DFT results

Formula, Symmetry, System, Functional, Remark, Result
BiIn₄, "P3̄m1, #164", -, DFT (LDA), -, D(E) averaged from about 0.2 eV below to about 0.2 eV above E_F 0.408 states/eV per atom
Au₄Pt₂Ca, "I4/mmm, #139", -1.2% uniaxial strain along [110], DFT (LDA), -, D(E) averaged from about 0.2 eV below to about 0.2 eV above E_F 0.403 states/eV per atom
Sn₂Sc₆C, "P3̄m1, #164", -, BEEF-vdW, "doubtful: the average over energy may be far from the value at the Fermi level itself, and can even change the other way", D(E) averaged from about 0.2 eV below to about 0.2 eV above E_F 1.299 states/eV per atom
MoCo2Ti, I4/mmm, -, DFT (r2SCAN), -, D(E) averaged from about 0.2 eV below to about 0.2 eV above E_F 1.100 states/eV per atom; Fermi-surface average of v_F 3.349 10⁵ m/s
Nb2SiC, P63/mmc, +2% biaxial strain in the (0001) plane, DFT (PBEsol), -, D(E) averaged from about 0.2 eV below to about 0.2 eV above E_F 0.339 states/eV per atom; total energy per atom referenced to zero strain 8.644 meV per atom; mean in-plane stress σ_∥ (positive = tensile) 5.128 GPa
MoTeSe, Pmn21, -, SCAN+rVV10, -, D(E) averaged from about 0.2 eV below to about 0.2 eV above E_F 0.271 states/eV per atom
Al₂CuNi₃Hf₂, "P3m1, #156", at 6 GPa, DFT (LDA), -, D(E) averaged from about 0.2 eV below to about 0.2 eV above E_F 0.442 states/eV per atom
Al₆AgCoRu₂, "Amm2, #38", at 15 GPa, r2SCAN+SOC, -, D(E) averaged from about 0.2 eV below to about 0.2 eV above E_F 0.335 states/eV per atom
Mn3As, P6322, -, PBEsol+SOC, not the ground state, D(E) averaged from about 0.2 eV below to about 0.2 eV above E_F 0.978 states/eV per atom; maximum local spin moment 1.875 Bohr magnetons; largest absolute orbital contribution to an atom's magnetic moment 0.010 Bohr magnetons
InNb₆Ti, "Amm2, #38", at 6 GPa, OFR2, -, D(E) averaged from about 0.2 eV below to about 0.2 eV above E_F 0.926 states/eV per atom
NiCoZr₂Sb₂, "P4̄m2, #115", on the lattice of Zr2CoNiBi2, hybrid DFT (HSE06), -, D(E) averaged from about 0.2 eV below to about 0.2 eV above E_F 0.320 states/eV per atom
FeMo₄W₅, "P4/mmm, #123", -, DFT (r2SCAN), -, D(E) averaged from about 0.2 eV below to about 0.2 eV above E_F 0.492 states/eV per atom; spin polarization around the Fermi energy -12.02 %; maximum local spin moment 2.483 Bohr magnetons